Simulation summary

[PBEsol] ScLaN2 (space group R3m, #160), on the lattice of YScN2: near-Fermi-level density of states (DOS, window half-width ≈ 0.4 eV) = 0.216 states/eV per atom